r2SCAN, from the optical spectrum run on NiZrP (P63/mmc, No. 194) finished: plasma frequency ω_p of the free electrons = 4.20 eV
r2SCAN+rVV10, from the optical spectrum run on YPtZn (Pnma) finished: plasma frequency ω_p of the free electrons = 4.08 eV
r2SCAN, from the optical spectrum run on AlCu3 (I4/mmm, No. 139) finished: plasma frequency ω_p of the free electrons = 8.73 eV
r2SCAN, from the optical spectrum run on InCuMg (P-62m, No. 189) finished: plasma frequency ω_p of the free electrons = 6.26 eV